r2SCAN+rVV10 predicts that AlSbSe4 [I222] has a D_calc of 4.15 g/cm^3, an energy above the convex hull of competing phases of 134 meV atom⁻¹ and an atomization energy per atom of 3.29 eV atom⁻¹.
r²SCAN predicts that the (201) surface of LuSc2WRu4 [P4/mmm] has a work function Φ of 4.11 eV.